Simulation summary

formula  symmetry  case  functional  remark  electron affinity [eV]
WS2 (tungsten disulfide)  -  isolated sheet  DFT (PBEsol)  -  3.70
NaCl (sodium chloride)  -  thin film exposing the (001) face, about 14 Å thick, with Li for the outermost Na  DFT (PBEsol)  -  2.27
GeTe (germanium telluride)  -  neutral Te-site vacancy in a sheet, 36-atom cell  HSE06 hybrid DFT  -  3.69
O3-NaCoO2  R-3m  (11-20) surface, 8.7 Å film  r2SCAN meta-GGA  -  3.04
trigonal GeSSe  P3m1, trigonal  isolated sheet, 3 layers  HSE06+D3(BJ)  doubtful: the step to a band edge, which was taken from another method's bands, may not hold here  5.37
BiSbSeTe2  R3m  sheet, 3 layers  DFT-LDA  doubtful  4.82
(010)-oriented fergusonite lutetium tantalate surface  C2/c, monoclinic  10.9 Å film  DFT (PBE)  -  3.54
(11-20)-oriented trigonal Al3PAs2 surface  P3m1, trigonal  4.0 Å film  PBE+D3(BJ)  -  3.71
(11-20)-oriented rhombohedral ordered Sc0.5In0.5N surface  R-3m, rhombohedral  6.5 Å film  B3LYP  -  3.73
ordered BiSbSe0.5S0.5Te2  -  isolated sheet  AM05  doubtful  4.98
(010)-oriented monoclinic ordered AlAs0.25Sb0.75 surface  Cm, monoclinic  4.3 Å film  DFT-LDA  -  3.90
ordered As2Te0.5Se2.5  -  isolated sheet  RPBE+D3  doubtful  3.60